First-principles data

| Formula | Symmetry | System | Method | Remark | Result | observed |
|---|---|---|---|---|---|---|
| Mg₃CdZn₄O₈ | Pm | - | DFT-PBEsol | doubtful: the differences between the cells may be largely numerical noise or rounding | reciprocal of the direction-averaged inverse hole effective mass 0.745 m_e | - |
| rutile GeO2 | P42/mnm | at 12 GPa | DFT-r2SCAN | - | reciprocal of the direction-averaged inverse hole effective mass 1.254 m_e | - |
| Ga₂AlAs₃ | I-4m2 | - | RPBE | - | calculated lowest direct band-gap energy E_dir 0.554 eV | - |
| Cd₃Be₃S₅Se | P3m1 | +2% [0001] uniaxial strain | PET-MAD-S 1.6 (machine-learned potential) | - | total energy per atom referenced to zero strain 3.389 meV atom⁻¹; tension-positive uniaxial stress 2.739 GPa | - |
| wurtzite SiGe | - | - | optB86b-vdW | doubtful: it includes the strain energy of another functional's geometry | energy per atom referenced to the Pm structure 18.59 meV atom⁻¹ | - |
| Ti3TaSi4 | Pmmm | -2.4% uniaxial strain along [001] | DFT-PBEsol | - | lattice parameter a 3.597 Å; b 4.357 Å; length of lattice vector c 7.374 Å; ρ_calc 6.278 g/cm³; mean nearest-neighbour (NN) spacing 2.567 Å; minimum distance from Ta to its nearest neighbors 2.604 Å | - |
| MnOsSn | P6₃/mmc | - | SevenNet-0 (machine-learned potential) | - | formation energy from the elements 0.25 eV per atom | - |
| Al₆PN₅ | P31m | - | DFT-PBEsol | - | conduction-band effective mass 0.29 m_e | - |
| Al₂Cu | P-3m1 | - | DFT-PBE | - | calculated VBM–CBM gap 0.00 eV | Al2Cu (Al2Cu type, I4/mcm): band gap 0 eV (a metal, no gap) |
| Sc₂PbZrO₆ | Pmn2₁ | - | DFT-PBE | - | reciprocal of the direction-averaged inverse hole effective mass 1.954 m_e | - |
| SnSi₇C₈ | P3m1 | - | DFT-PBE | - | reciprocal of the direction-averaged inverse hole effective mass 0.622 m_e | - |
| Fe₃CoNi₈ | Pmmm | - | DFT-PBEsol | - | net spin moment 1.21 μ_B/atom | - |